Simulation summary

When the C_O–Nb_Hf complex in m-hafnium oxide (charge -2, spin 1/2, on the O site with 4 Hf at a mean 2.20 Å, about C1 symmetry, nucleus: O with 3 Hf at 2.12 to 2.14 Å and 1 Nb at 2.36 Å, 2.36 Å from the atom with the most spin) is calculated with HSE06, the PAW-sphere p spin population of the atom is 0.004 electrons.
When a Ga atom (bonded to 5 O; to 4 O without the defect; 2.98 Å from the defect) at interstitial H (charge -1; as a hydroxyl; nearest metals Ga at 2.4 Å, In at 2.7 Å, Ga at 2.8 Å, Ga at 3.0 Å and Ga at 3.0 Å) in a-InGaZnO (In:Ga:Zn = 3:2:1) is calculated with LAK on r2SCAN geometries (remark: such values missed their lab check; a learned potential made the glass; metals trap two of the electrons, and in HSE06 such forms are almost never as stable as charge +1), the ⁷¹Ga NMR quadrupolar coupling parameter C_Q is 12.1 MHz.
We ran optB88-vdW//rev-vdW-DF2 on the surface reaction cod* + O* → cyclo[CH2CH2CHCHCH2CHCHCH]* + OH* on the (100) facet of Rh (cod: 1,5-cyclooctadiene) (remark: not checked against measurements) and found that its ΔE_rxn (species adsorbed separately) is -0.55 eV.
When an O atom (neighbours Ga at 1.86 Å (which has 3 O), Ga at 1.88 Å (5 O), Zn at 1.92 Å (5 O); 2.76 Å from the defect) at an O vacancy holding one H (charge -1; as H on metal; the missing O was bonded to 1 In, 2 Ga and 1 Zn; nearest metals Ga at 1.5 Å, Zn at 1.7 Å, In at 2.4 Å, Ga at 2.5 Å and Ga at 2.9 Å) in a-InGaZnO4 is calculated with LAK on r2SCAN geometries (remark: such values missed their lab check; a learned potential made the glass; it may ionize in a larger cell; metals trap two of the electrons, and in HSE06 such forms are almost never as stable as charge +1), the C_Q(¹⁷O) is 4.54 MHz and the asymmetry parameter η of the electric field gradient tensor is 0.76.
We ran r2SCAN on ruthenium (space group P6_3/mmc) (stretched equally in all directions within (11-20), thickness unconstrained) and found that its volumetric strain under a biaxial strain of 0.8% is 1.1 %, its volumetric strain under a biaxial strain of 2% is 2.8 %, its volumetric strain under a biaxial strain of 4% is 5.9 % and its volumetric strain under a biaxial strain of 6% is 9.0 %.
We ran optB88-vdW on rev-vdW-DF2 geometries on an ordered monolayer of the amine C8H19N (R-NH2 → RNH2*, R = octyl) on pristine Re(0001) (4.36 molecules/nm², 2 per cell) (remark: not checked against measurements) and found that its reaction energy per molecule relative to the uncoated surface and gas-phase molecules (negative = favorable) is -1.78 eV.
When the band of the O-H stretch of weakly hydrogen-bonded OH bonded to Si (6 modes per cell) at the reacting site after the step O-H* + MoO2Cl2 → O-MoO2Cl* + HCl on 4H-SiC(0001), with one OH on each top Si atom (1.0 nm² cell) is calculated with PBEsol (remark: an idealized termination; the product may have lower forms), the mean harmonic wavenumber weighted by IR intensity is 3483 1/cm.
When diffusion of the pair of substitutional P and a vacancy on Si sites along the coincidence interface of C54 TiSi2(001) with Si-terminated 3C-SiC(111) (matched at 3:7 surface cells, rotated by 10.7°, SiC strained by 1.6% and 1%, with a the shortest axis and c the longest) is calculated with PBEsol (remark: the same calculation in r2SCAN missed its lab check; an idealized interface), the migration energy along [110] is 1.75 eV, the E_m (in-plane, ⊥ [110]) is 1.75 eV, the lowest-direction migration energy relative to bulk is 1.08 eV and the migration barrier in the easiest direction minus the bulk's, plus the segregation energy is -0.85 eV.